First-principles data

r2SCAN+rVV10 run on pristine Mo(110), reaction AcOH → C2H3O2* + H* (by C-H scission; AcOH = acetic acid), 1.12 nm² cell finished: qB(reacting Mo, TS) from Bader charge analysis = 0.27 e, qB(reacting C, TS) from Bader charge analysis = -0.12 e, qB(reacting H, TS) from Bader charge analysis = -0.20 e